[transition-state theory on HSE06-D3(BJ)//r2SCAN+rVV10] amorphous SiO₂ film surface with an areal OH density of 4.1/nm², reaction [CHO2]* + HfCl4 → Cl* + [CHO2]HfCl3 at a full inhibitor layer of HCOOH (bound by HCOOH + OH* → CHO2* + H2O; 4.1 per nm²), 1.45 nm² supercell, gas pressure 10 Pa (remark: not checked against measurements; one patch of a glass that a learned potential made; the slab has a lower form; with estimated vibrations): −kB d ln k_des/d(1/T) of the gaseous product at 250 °C = 1.05 eV, decadic logarithm of the rate constant for release of the gaseous product from the surface in s⁻¹ at 250 °C = 8.8